Calculated properties

With r²SCAN+rVV10//rev-vdW-DF2, we obtain for splitting of chemisorbed SiBr2N(CH3)2 into adsorbed SiBrN(CH3)2 and a bromine adatom on Si-terminated WSi2(112) with the tetragonal structure (remark: the same calculation in rev-vdW-DF2 missed its lab check) a reaction barrier measured from the adsorbed reactant of 0.13 eV.